DFT results

According to r2SCAN meta-GGA, orthorhombic HfTiO$_{4}$ (hafnium titanate) in P2$_{1}$2$_{1}$2 has a volume per atom of 11.2 Å3/atom.
At the r²SCAN + SOC level, electrons in PdSe2 in C2/c (remark: The undoped crystal's own electrons and holes change the coefficient by 10 μV/K or more up to 10¹⁹ per cm³ at 300 K, up to 10²⁰ at 600 K and up to 10²⁰ at 900 K, and the second set's often at heavier doping and lower temperature too. Those values hang on the gap, and on giving electrons and holes the same relaxation time. r2SCAN usually makes a gap too narrow. HSE06 gives these bands a gap of 0.71 eV) shows a (S²σ/τ)_max at T = 300 K of 20 ×10¹⁰ W/(m K² s), a (S²σ/τ)_max at T = 600 K of 48 ×10¹⁰ W/(m K² s) and a (S²σ/τ)_max at T = 900 K of 72 ×10¹⁰ W/(m K² s).